Computed values

Crystal & System & Method & Remark & Result \\
\hline
isolated neutral Br–Re atom pair & most stable electronic state found & scalar-relativistic r²SCAN & - & HOMO level at 1.4 Å separation -3.82 eV; HOMO level at 1.5 Å separation -4.07 eV; HOMO level at 1.6 Å separation -4.64 eV; HOMO level at 1.8 Å separation -4.79 eV; HOMO level at 2 Å separation -4.68 eV; HOMO level at 2.2 Å separation -4.71 eV \\
isolated neutral Cu–Sn atom pair & lowest-energy electronic solution found, interaction potential in units of the bare nucleus–nucleus Coulomb energy & scalar-relativistic r²SCAN & not checked against measurements & Coulomb screening function at an internuclear distance of 0.3 Å 0.129; Coulomb screening function at an internuclear distance of 0.35 Å 0.101; Coulomb screening function at an internuclear distance of 0.4 Å 0.0808; Coulomb screening function at an internuclear distance of 0.45 Å 0.0653; Coulomb screening function at an internuclear distance of 0.5 Å 0.0518; Coulomb screening function at an internuclear distance of 0.6 Å 0.0331 \\